Computed values

We ran PET-MAD-S 1.6 (machine-learned potential) on a neutral Ca-on-Sr antisite in SrCa2Ga2 (P4/mbm) (30-atom cell, from the pure elements) and found that its energy of formation is -0.18 eV.
We ran OFR2 on a neutral Ga-on-In antisite defect (next to 2 P and 2 Sb) in In2Ga3P2Sb3 (Cm, No. 8) (30-atom cell, from the pure elements) (remark: doubtful: it includes the strain energy of another functional's geometry) and found that its energy of formation is 0.08 eV.
We ran r2SCAN+rVV10 on a neutral Te-on-Ag antisite in AgAlSiTe4 (I-4) (35-atom cell, from the pure elements) (remark: doubtful: it includes the strain energy of another functional's geometry) and found that its energy of formation is 1.95 eV.
When a neutral missing Ag atom in Au7Ag2 (P-31m, No. 162) (27-atom cell, Au-rich) is calculated with PET-OMAD-S (machine-learned potential), the energy of formation is 0.60 eV.